According to GGA-PBEsol, a 2D slab of CrOCl (chromium(III) oxychloride) (+2.4% biaxial strain in its plane) has an ionisation energy of 5.74 eV. According to GGA-PBEsol, a sheet of GeSe (+3% biaxial strain in its plane) has an ionisation energy of 4.75 eV. At the HSE level, a 2D slab of CdF2 (cadmium fluoride) shows an ionisation energy of 10.23 eV. According to DFT-LDA, a 2D slab of Ga2TeSe (+2% uniaxial strain in its plane, at right angles to a shortest lattice vector) (remark: doubtful) has an ionisation energy of 5.75 eV. At the HSE level, a sheet of PbIn2Te4 shows an ionisation energy of 5.54 eV. At the r²SCAN level, a 2D slab of Sc2Se2Te (remark: doubtful) shows an ionisation energy of 5.71 eV. According to PBE+D3, a 2D slab of GaSe (gallium selenide) has an ionisation energy of 5.83 eV. At the RPBE level, a 2D slab of CrSiTe3 (chromium silicon telluride) shows an ionisation energy of 4.91 eV. At the SCAN level, a 2D slab of MoTe2 (molybdenum ditelluride) shows an ionisation energy of 4.99 eV. At the WC level, a 2D slab of Sn2CO2 shows an ionisation energy of 7.20 eV. According to DFT-LDA, a 2D slab of Ge2SSe (+4% uniaxial strain along a shortest lattice vector) has an ionisation energy of 4.75 eV. According to GGA-PBEsol, a sheet of HfZrSnSe6 has an ionisation energy of 5.73 eV. At the GGA-PBEsol level, a sheet of WMoS3Se (remark: doubtful) shows an ionisation energy of 5.86 eV. At the GGA-PBEsol level, a 2D slab of GeBi2Te4 (+0.5% uniaxial strain in its plane, at right angles to a shortest lattice vector) (remark: doubtful) shows an ionisation energy of 4.69 eV. At the WC level, a 2D slab of CaH4ZnO4 (+0.5% biaxial strain in its plane) shows an ionisation energy of 4.40 eV. According to GGA-PBE, a 2D slab of In2TeSe (remark: doubtful) has an ionisation energy of 5.44 eV.